Calculated properties

We ran DFT-r2SCAN on a defect pair of a substitutional F impurity at the C site and a C-on-Si antisite defect in 4H-carborundum (on the hexagonal site of Si and the quasi-cubic site of C, magnetic moment 0 μB at charge +3 and 1 μB at charge +2, metastable configuration at charge +3) (remark: this method missed its lab check) and found that its transition level above valence band (+3/+2) is 0.47 eV and its transition level below conduction band (+3/+2) is 2.14 eV.
When a defect pair of an interstitial H atom and a substitutional Cl impurity at the O site in cubic dicopper oxide (Cu$_{2}$O) (space group Pn$\bar{3}$m) (charge -2, C1 symmetry, local vibrational mode: the 3rd highest of 3) is calculated with RPBE at r2SCAN's lattice (remark: the structure may be metastable in r2SCAN), the harmonic wavenumber is 902 cm-1.
We ran RPBE//rev-vdW-DF2 on the reaction RhCl(PF3)2* → Rh(PF3)2* + Cl* on Rh(111) precovered with 10.2 O per nm² (1.57 nm² cell) (remark: the barrier may be too high, as the path starts above the reactants' lowest state) and found that its activation barrier from the adsorbed reactant is 0.70 eV, its energy of the transition state relative to the gas-phase reactant is 0.58 eV and its energy of the transition state less that on the clean surface, both relative to the gas is 2.19 eV.
When the reaction AlClI2* → AlClI* + I* on Al-terminated D023-ZrAl3(110) is calculated with rev-vdW-DF2 (remark: this method missed its lab check; the saddle is mainly another motion than the bond's breaking), the activation barrier from the adsorbed reactant is 0.02 eV and the energy of the transition state relative to the gas-phase reactant is -2.50 eV.
When the reaction O-H* + VOCl3 → O-VCl3(OH)* (addition across a double bond) on silanol-terminated SiO$_{2}$(101) in the α-cristobalite structure, α$_{OH}$ = 4.9 OH/nm² (single silanols only) (1.63 nm² supercell) is calculated with transition-state theory on ωB97M-V//r2SCAN+rVV10 (remark: not checked against measurements; a lower path may exist), the log10 of the rate of crossing the barrier in s⁻¹ (from the gas at 1 Torr, per free site, 100 °C) is -10.0, the log10 of the rate of crossing the barrier in s⁻¹ (from the gas at 1 Torr, per free site, 200 °C) is -7.9, the log10 of the rate of crossing the barrier in s⁻¹ (from the gas at 1 Torr, per free site, 300 °C) is -6.5, the log10 of the rate of crossing the barrier in s⁻¹ (from the gas at 1 Torr, per free site, 400 °C) is -5.6, the log10 of the rate constant of crossing the barrier in s⁻¹ (from the adsorbed state, 100 °C) is -3.4 and the log10 of the rate constant of crossing the barrier in s⁻¹ (from the adsorbed state, 200 °C) is -0.2.
We ran BEEF-vdW on rev-vdW-DF2 geometries on an ordered monolayer of the thiol C11H22S (R-SH → RS* + H*, R = undec-10-enyl, H* on a surface anion) on bare m-HfO$_{2}$(001) surface (2.53 molecules/nm², 2 per cell) (remark: this kind of calculation missed its lab check; such changes were mostly too negative; the surface may rebuild to a lower form; includes a rearrangement of the surface) and found that its change in work function on coating (the step in the vacuum level, with no band bending) is -0.39 eV.
When heavily doped BP (F-43m) with 1.56% substitution of B by Be ([Be] = 6.7×10²⁰ cm⁻³) (periodically repeated neutral dopants, lattice constants fixed at the undoped r2SCAN values, no SOC) is calculated with LAK on r2SCAN geometries (remark: not checked against measurements), the Fermi level below the valence band edge (undoped host with as many holes in jellium) is 0.231 eV.
When the reaction H2O(g) → OH* + H* (dissociative adsorption; OH goes to the Ga atom and H to the Sb atom) at two bonded surface atoms (bare Ga and bare Sb) on unpassivated clean GaSb(110) surface (1.58 nm² supercell) is calculated with r2SCAN+rVV10 (remark: not checked against measurements), the adsorption energy before reaction (negative if bound) is -0.83 eV and the reaction energy (from the separated reactants to the product) is -0.03 eV.